First-principles data

r²SCAN gives a neutral Ga antisite on the Rh site (Ga(Rh)) in TaRhCuGa (F-43m) (32-atom cell, chemical potentials of the pure elements) (remark: doubtful) a formation enthalpy of 2.95 eV.